- amorphous InGaZnO4, O atom (bonded to 2 In, 1 Ga and 1 Zn; 3.86 Å from the defect) at interstitial H (charge +1; as a hydroxyl; nearest metals Ga at 2.3 Å, In at 2.6 Å, Ga at 2.6 Å, Zn at 2.7 Å and Ga at 2.9 Å): r2SCAN (remark: not checked against measurements; a learned potential made the glass; without the cell's charged background, about 0.2 eV higher per unit of positive charge; with the core hole its sign may differ) initial-state chemical shift of the O 1s binding energy from its mean in the defect-free film 0.05 eV, defect-induced initial-state shift in the O 1s binding energy of the same atom 0.14 eV